Computed values

compound	space group	functional	result
Ag6Ca3In5	Immm	r²SCAN	intraband plasma frequency 4.30 eV; root mean square (RMS) electron velocity on the Fermi surface 6.20 ×10⁵ m/s; ρ·λ 17.7 ×10⁻¹⁶ Ω m²; minimum plasma frequency 3.98 eV; maximum Drude plasma frequency 4.66 eV; resistivity–mean free path product along the best axis 15.0 ×10⁻¹⁶ Ω m²
ordered NbW0.25Mo0.75	P4/mmm	r²SCAN	reflectance at 450 nm 57 %; reflectance at 550 nm 53 %; reflectance at 633 nm 57 %; reflectance at 650 nm 59 %
NiPdSi	P-62m	HSE	calculated band-gap energy 0.00 eV
Cu2InMnSe4	I-42m	r²SCAN	magnetisation μ0M 0.25 T; spin polarisation at the Fermi level 100 %
S2SeTa	Pnma	r²SCAN	average Bader volume per Ta atom 12.3 Å3; average Bader volume per Se atom 28.7 Å3; average Bader volume per S atom 24.7 Å3
Cl8Ga2Tl	C2/m	r2SCAN+rVV10 shifted to the HSE06 gap	refractive index at 589 nm for light polarized along b 2.01; n(589 nm) at 30° from the a axis 2.08; 589 nm refractive index for polarization 41° off the c-axis 2.62
AsIn2Se	P4/mmm	r²SCAN	interband ε2 averaged over 800–2500 nm 3.4
ordered K1.5Na0.5Se	Ibam	r2SCAN+rVV10	hole eff. mass (c direction) 5.3 mₑ; mh* along a 7.2 mₑ
Heusler GeLiPd2	-	r²SCAN	Pd-4d N(EF) per eV per Pd atom 0.35; Ge-4s N(EF) per eV per Ge atom 0.077; Ge-4p N(EF) per eV per Ge atom 0.59
MnN4Pu2Sr	Cmcm	r²SCAN	magnitude of the Mn quadrupole coupling constant 25.0 MHz; highest Mn NQR frequency 6.75 MHz
Ge2La2OSc2	I4/mmm	r²SCAN	Ge 4s orbital occupancy per atom 1.4; mean energy of the filled germanium 4s states measured from the Fermi level -8.37 eV; Ge 4p orbital occupancy per atom 3.2; mean energy of the filled germanium 4p states measured from the Fermi level -2.12 eV; O 2p orbital occupancy per atom 4.9; mean energy of the filled oxygen 2p states measured from the Fermi level -6.23 eV
AgAu2Sc4Zn	R-3m	r²SCAN	DOS at EF with SOC 0.61 per eV per atom
Ca2LuRuO6	P21/c	r²SCAN	minimum Ru–O interatomic distance 1.95 Å; minimum Lu–O interatomic distance 2.17 Å; minimum Ca–O interatomic distance 2.33 Å
AcBrCl2	Pm	r2SCAN+rVV10	second-order elastic constant C44 24.6 GPa; second-order elastic constant C55 12.0 GPa; second-order elastic constant C66 24.3 GPa; second-order elastic constant C15 0.5 GPa; second-order elastic constant C25 0.7 GPa; second-order elastic constant C35 0.7 GPa
C7H9NO3	P212121	r2SCAN+rVV10	average Bader volume per C atom 8.4 Å3; average Bader volume per H atom 6.1 Å3; average Bader volume per O atom 16.2 Å3; average Bader volume per N atom 6.8 Å3
CaRuSi3	I4mm	r²SCAN	minimum Ru–Si interatomic distance 2.35 Å; minimum Ca–Si interatomic distance 3.03 Å
CaS2O7	P-1	r2SCAN + SOC	energy separation of the spin-split valence bands 0.00 meV; linear spin-splitting coefficient for holes 0.00 eV Å; CB spin splitting 0.00 meV; conduction band spin splitting parameter αc 0.00 eV Å
BiCl6CrRb	C2	r2SCAN+U+rVV10	average Bader volume per Rb atom 29.0 Å3; average Bader volume per Bi atom 20.6 Å3; average Bader volume per Cr atom 11.8 Å3; average Bader volume per Cl atom 34.3 Å3
O6Ru2Sr	P63/mcm	r²SCAN	effective hole mass parallel to the ab plane 1.2 mₑ; hole eff. mass (c direction) 28 mₑ
Cl6Cs2TiTl	P-1	r2SCAN+U+rVV10	minimum Ti–Cl interatomic distance 2.43 Å; minimum Tl–Cl interatomic distance 3.02 Å; minimum Cs–Cl interatomic distance 3.52 Å
La2CoRh4P3	P-4m2	r²SCAN	bulk modulus B0 161 GPa
CGeSc4Sn	Cmcm	r²SCAN	Sn-site Vzz -6.17 ×10²¹ V/m²; EFG asymmetry parameter η at the Sn site 0.03; Ge-site Vzz -4.41 ×10²¹ V/m²; EFG asymmetry parameter η at the Ge site 0.03; magnitude of the Ge quadrupole coupling constant 20.9 MHz; highest Ge NQR frequency 3.49 MHz
AlHfNiRh	F-43m	r²SCAN	imaginary part of the dielectric constant due to interband transitions at 3 eV 15; imaginary part of the dielectric constant due to interband transitions at 5 eV 15
Fe3InO12Sr4	Im-3m	r2SCAN+U	reflectance at 450 nm 39 %; reflectance at 550 nm 21 %; reflectance at 633 nm 16 %; reflectance at 650 nm 16 %